We ran LAK on r2SCAN geometries on an O atom (bonded to 1 Ga and 3 Zn at 1.87 to 2.15 Å) in amorphous In-Ga-Zn oxide (In:Ga:Zn = 1:3:2) (defect-free, quenched sample 6) (remark: such values missed their lab check; a learned potential made the glass) and found that its ¹⁷O quadrupole coupling C_Q (eQV_zz/h) is 2.50 MHz.
We ran transition-state theory on RPBE//r2SCAN+rVV10 on the reaction OH* + tBuOH → OtBu* + H2O (surface group's replacement) on hydroxylated monoclinic HfO₂(1̄11) surface bearing 2.3 terminal OH and 2.3 bridging OH per nm² (1.31 nm² cell) (remark: not checked against measurements; a lower path may exist; the barrier may be largely the molecule's release from another site; the products lie above the transition state) and found that its log_10 k(100 °C) for barrier crossing by the adsorbed reactant (k in s⁻¹) is 8.2, its log_10 k(200 °C) for barrier crossing by the adsorbed reactant (k in s⁻¹) is 9.3 and its log_10 k(300 °C) for barrier crossing by the adsorbed reactant (k in s⁻¹) is 10.0.
When a substitutional S dopant adjacent to a substitutional N dopant (S_C–N_C) in carbon (C) (space group Fd3̄m) (charge +2, spin 1/2, about C3v symmetry, nucleus: C with 4 C at 1.53 to 1.55 Å, 3.17 Å from the atom with the most spin, mean of 6 alike) is calculated with r2SCAN on HSE06 geometries (remark: in a test radical the isotropic part was over 25% off the all-electron value), the isotropic ¹³C hyperfine coupling constant is 7.77 MHz and the b(¹³C) (where A∥ = a + 2b) is 0.87 MHz.
We ran optB88-vdW//rev-vdW-DF2 on the reaction Ru(tmm)(CO)3* → Ru(CH2C(CH)CH2)(CO)3* + H* on Ru(10-15) precovered with 2.4 tmm per nm² (1.69 nm² cell, tmm: trimethylenemethane) (remark: the same calculation in rev-vdW-DF2 missed its lab check on clean surfaces' barriers; the barrier may be far too high, as the path may not begin at the reactant's lowest pose) and found that its transition-state energy relative to the gas-phase reactant is -1.92 eV and its E_TS(covered) − E_TS(clean), both relative to the gas phase is 1.84 eV.
We ran harmonic transition-state theory on optB88-vdW//rev-vdW-DF2 on the surface reaction CH₃N_ads → CH₃_ads + N_ads on tetragonal MoSi₂(110) terminated by both Mo and Si atoms (remark: the same calculation in rev-vdW-DF2 missed its lab check on barriers) and found that its lg(k_fwd/s⁻¹) at 200 °C is -2.8, its lg(k_fwd/s⁻¹) at 300 °C is -0.1, its lg(k_fwd/s⁻¹) at 400 °C is 1.8 and its log10 of the reverse rate constant in s⁻¹ at 300 °C, per site at unit coverages is -0.4.
When a shorted capacitor of tetragonal (P4mm) PbZr0.5Ti0.5O3 (001) between Ir(001) electrodes (16 cation planes thick, ending in (Zr,Ti)O2 below and PbO above, ordered alloy, fcc Ir strained to fit the film, abrupt single-domain model, polarized toward the top interface) is calculated with PBEsol with a finer k-mesh on r2SCAN+rVV10 geometries (remark: the same calculation in HSE06 missed its lab check), the Schottky barrier for electrons Φ_Bn (P away from the contact) is 0.97 eV, the electron injection barrier at the electrode to which the polarization points is 1.17 eV, the hole Schottky barrier height with polarization pointing away from the interface is 1.42 eV and the hole injection barrier at the electrode to which the polarization points is 1.21 eV.
When a N-site vacancy adjacent to substitutional P on the N site (V_N–P_N) in gallium(III) nitride (GaN) (net spin 1 μB at charge 0 and 0 μB at charge -1) is calculated with HISS (remark: this method missed its lab check), the transition level ε(0/-) measured from the VBM is 3.30 eV and the transition level ε(0/-) measured down from the CBM is 0.76 eV.
When a surface O atom (bonded to H and Zr, and to Hf of the adsorbate; 0.2 Å above the adsorbate-free surface's top heavy atom) beside intact adsorbed Hf(NMe2)4 on OH-terminated m-ZrO₂(1̄11) (4.5 bridging OH nm⁻²) (coverage 0.75 per nm²) is calculated with HSE06 ΔSCF on r2SCAN+rVV10 geometries (remark: its lab check passed, but had no case like this; a bond of the surface opens), the E_B(O 1s) (adsorbate-free surface E_vac = 0, calibrated to one experimental line) is 536.33 eV and the XPS chemical shift of O 1s from the substrate component is 1.70 eV.
We ran rev-vdW-DF2 on an antiparallel bilayer of GaSe-type AlSe on GaSe midway between AbbA BaaB and AbbA CbbC stacking (sites lettered from the bottom, anions in capitals, strained to a common lattice) (remark: not checked against measurements; sensitive to the choice of valence shells) and found that its ΔE w.r.t. AbbA BaaB stacking is 12.80 meV per unit cell and its interlayer distance between facing atomic planes is 3.365 Å.
When gaseous GeCl3(hfac) (name: trichloro(hexafluoroacetylacetonato)germane) is calculated with ωB97M-V without VV10//ωB97X-D3(BJ) (remark: not checked against measurements), the static electronic polarizability (α_xx + α_yy + α_zz)/3 is 20.9 Å^3.
When an O atom (bonded to 1 In and 2 Zn at 1.91 to 2.09 Å) in amorphous 3:1:1 indium-gallium-zinc oxide (defect-free, quenched sample 8) is calculated with LAK on r2SCAN geometries (remark: such values missed their lab check; a learned potential made the glass), the ¹⁷O quadrupole coupling C_Q (eQV_zz/h) is 4.48 MHz.
When an ordered monolayer of the thiol C18H38S (R-SH → RS* + ½ H2, R = octadecyl) on bare WC(0001), ending in W (3.9 molecules per nm², 2 per cell) is calculated with BEEF-vdW on rev-vdW-DF2 geometries (remark: not checked against measurements), the grafting energy per molecule from the vapour onto the ungrafted surface (favourable when negative) is -3.21 eV and the Φ_bare is 5.11 eV.
When a single Mn adatom on Ir(110) is calculated with transition-state theory on RPBE with PBEsol's prefactor (remark: the same calculation in r2SCAN+rVV10 missed its lab check on barriers), the single-path hopping rate in the most favourable direction at 25 °C is 140000 s⁻¹, the single-path hopping rate in the most favourable direction at 100 °C is 4e+06 s⁻¹, the single-path hopping rate in the most favourable direction at 250 °C is 1.9e+08 s⁻¹ and the single-path hopping rate in the most favourable direction at 400 °C is 1.6e+09 s⁻¹.
When WF₆ on the (0001) surface of low quartz, α-SiO₂, with 9.7 F per nm² (coverage 0.70 per nm², intact) is calculated with HSE06-D3//r2SCAN+rVV10 (remark: not checked against measurements), the adsorption energy (negative if bound) is -0.28 eV.
When SiH₂Cl₂* scission to SiHCl₂* + H* on Si-terminated PtSi (011) (axis convention b < a < c) precovered by 17.7 Pt nm⁻² (1.58 nm² cell) is calculated with rev-vdW-DF2 (remark: not checked against measurements; an adsorbed state may be short-lived; it may split as it lands), the reaction energy at infinite separation of the adsorbed species is -1.29 eV.
We ran hybrid DFT (HSE06) on substitutional Pb on the Al site (Pb_Al) in ordered AlSb₀.₁₂₅As₀.₈₇₅ (space group F4̄3m) (an ordered alloy, on the 16e site with 4 As neighbours at a mean 2.48 Å) (remark: this method missed its lab check on levels) and found that its 300 K emission peak width (FWHM) for capture of a VBM hole by the 0 charge state is 0.25 eV.